Calculated properties

We ran r2SCAN on Mn6Bi2P in P-62m and found that its crystal density is 8.206 g/cm3, its mean nearest-neighbour distance is 2.517 Å, its lattice constant a is 6.953 Å, its cell length c is 3.763 Å and its avg. 1NN shell distance (Mn site) is 2.767 Å.
We ran r2SCAN on rock-salt zinc monosulfide in Fm-3m, cubic (R-3m symmetry prior to optimization) and found that its crystal density is 4.985 g/cm3, its mean nearest-neighbour distance is 2.532 Å, its lattice constant a is 5.064 Å and its shortest distance between zinc and a neighbouring atom is 2.532 Å. Measurements on ZnS (phase not stated) find a density of 4.09 g/cm³ (298 K, CVD).
When IrPd2 in I4/mmm, tetragonal is calculated with r2SCAN, the crystal density is 15.25 g/cm3, the mean nearest-neighbour distance is 2.722 Å, the lattice constant a is 2.751 Å, the cell length c is 11.65 Å and the ⟨d⟩ from the Ir site to its 12 NNs is 2.731 Å.
We ran PBEsol on ScRh2CoB in P4/mmm and found that its crystal density is 8.342 g/cm3, its mean nearest-neighbour distance is 2.147 Å, its lattice constant a is 4.061 Å, its cell length c is 3.869 Å and its ⟨d⟩ from the Co site to its 2 NNs is 1.935 Å.
We ran r2SCAN on Fe3Se in Cmcm, orthorhombic and found that its crystal density is 7.249 g/cm3, its mean nearest-neighbour distance is 2.436 Å, its lattice constant a is 3.176 Å, its lattice constant b is 10.25 Å, its cell length c is 6.939 Å and its avg. 1NN shell distance (Fe site) is 2.664 Å.
When Hf5W4 in I4/mmm is calculated with r2SCAN, the crystal density is 15.82 g/cm3, the mean nearest-neighbour distance is 2.778 Å, the lattice constant a is 10.18 Å, the cell length c is 3.297 Å and the avg. 1NN shell distance (Hf site) is 3.117 Å.
When Cu4Hg2SnGeSe8 in Amm2, orthorhombic is calculated with PBEsol, the crystal density is 6.518 g/cm3, the mean nearest-neighbour distance is 2.438 Å, the lattice constant a is 8.199 Å, the lattice constant b is 8.192 Å, the cell length c is 11.22 Å and the ⟨d⟩ from the Se site to its 4 NNs is 2.489 Å.
When Y2Mn3NiSi4 in P-4m2, tetragonal is calculated with PBEsol, the crystal density is 5.715 g/cm3, the mean nearest-neighbour distance is 2.445 Å, the lattice constant a is 3.871 Å, the cell length c is 9.961 Å and the ⟨d⟩ from the Ni site to its 4 NNs is 2.276 Å.
When U3ReO12 in Im-3m, cubic (+0.75% isotropic strain within the (110) plane) is calculated with PBEsol, the crystal density is 6.771 g/cm3, the mean nearest-neighbour distance is 1.968 Å, the minimum first-shell distance around Re is 1.882 Å, the longest Re–neighbour distance in the first coordination sphere is 1.906 Å and the relative change in the (110) interplanar spacing is -0.771 %.
We ran PBEsol on CrCo2Te4 in C2/m and found that its crystal density is 8.091 g/cm3, its mean nearest-neighbour distance is 2.564 Å, its lattice constant a is 12.61 Å, its lattice constant b is 3.876 Å, its cell length c is 6.693 Å and its cell angle beta (conventional cell) is 121.4 deg.
We ran r²SCAN+rVV10 on AlGa5N5As in P3m1, trigonal and found that its crystal density is 5.622 g/cm3, its mean nearest-neighbour distance is 1.974 Å, its lattice constant a is 3.283 Å, its cell length c is 16.48 Å and its avg. 1NN shell distance (Al site) is 1.869 Å.
We ran PBEsol on ordered In0.6Ga0.4As in P4/mmm, tetragonal and found that its crystal density is 6.243 g/cm3, its mean nearest-neighbour distance is 2.628 Å, its lattice constant a is 3.655 Å, its cell length c is 17.09 Å and its avg. 1NN shell distance (As site) is 3.373 Å.
We ran r2SCAN on SrBaAs in I4/mmm, tetragonal and found that its crystal density is 4.787 g/cm3, its mean nearest-neighbour distance is 3.220 Å, its lattice constant a is 4.871 Å, its cell length c is 17.53 Å and its ⟨d⟩ from the As site to its 9 NNs is 3.445 Å.
When Zr4Hf5Ti3V4 in I4mm is calculated with PBEsol, the crystal density is 9.013 g/cm3, the mean nearest-neighbour distance is 2.795 Å, the lattice constant a is 6.474 Å, the cell length c is 14.11 Å and the avg. 1NN shell distance (Hf site) is 3.003 Å.
When MnCu3Zn4 in P4/mmm, tetragonal is calculated with PBEsol, the crystal density is 8.463 g/cm3, the mean nearest-neighbour distance is 2.556 Å, the lattice constant a is 2.699 Å, the cell length c is 13.65 Å and the ⟨d⟩ from the Cu site to its 12 NNs is 2.601 Å.
When NbPd9Au2 in I4/mmm is calculated with r2SCAN, the crystal density is 12.87 g/cm3, the mean nearest-neighbour distance is 2.744 Å, the lattice constant a is 5.647 Å, the cell length c is 23.38 Å and the ⟨d⟩ from the Nb site to its 12 NNs is 2.764 Å.
We ran r2SCAN on ordered CdSe0.5Te0.5 in P-4m2, tetragonal and found that its crystal density is 5.598 g/cm3, its mean nearest-neighbour distance is 2.719 Å, its lattice constant a is 4.498 Å, its cell length c is 6.324 Å and its shortest distance between cadmium and a neighbouring atom is 2.687 Å.
We ran PBEsol on BaAg2TiTeS2Se in P1 and found that its crystal density is 5.377 g/cm3, its mean nearest-neighbour distance is 2.521 Å, its lattice constant a is 6.341 Å, its lattice constant b is 6.402 Å, its cell length c is 6.568 Å and its ⟨d⟩ from the Ti site to its 4 NNs is 2.396 Å.
When MnZnF4 in P21212 is calculated with HSE06, the crystal density is 4.412 g/cm3 and the mean nearest-neighbour distance is 2.048 Å.
We ran r²SCAN+D3(BJ) on HfV2SSe5 in P3m1 and found that its crystal density is 6.114 g/cm3, its mean nearest-neighbour distance is 2.525 Å, its lattice constant a is 3.524 Å, its cell length c is 17.86 Å and its ⟨d⟩ from the V site to its 6 NNs is 2.492 Å.
When Zn3Cd5Se4Te4 in Cm, monoclinic is calculated with r2SCAN, the crystal density is 5.576 g/cm3, the mean nearest-neighbour distance is 2.587 Å, the lattice constant a is 15.13 Å, the lattice constant b is 8.704 Å, the cell length c is 7.168 Å and the cell angle beta (conventional cell) is 90.00 deg.
We ran r2SCAN on CoPb in C2/m, monoclinic and found that its crystal density is 12.38 g/cm3, its mean nearest-neighbour distance is 2.610 Å, its lattice constant a is 12.98 Å, its lattice constant b is 4.195 Å, its cell length c is 5.315 Å and its cell angle beta (conventional cell) is 99.39 deg.
When SrAu4Sb4 in I4/m, tetragonal is calculated with r2SCAN, the crystal density is 9.052 g/cm3, the mean nearest-neighbour distance is 2.737 Å, the lattice constant a is 9.665 Å, the cell length c is 5.351 Å and the ⟨d⟩ from the Sb site to its 4 NNs is 2.745 Å.
We ran r2SCAN on Hf2Ta5 in I4/mmm, tetragonal and found that its crystal density is 15.53 g/cm3, its mean nearest-neighbour distance is 2.876 Å, its lattice constant a is 3.338 Å, its cell length c is 24.21 Å and its ⟨d⟩ from the Hf site to its 14 NNs is 3.224 Å.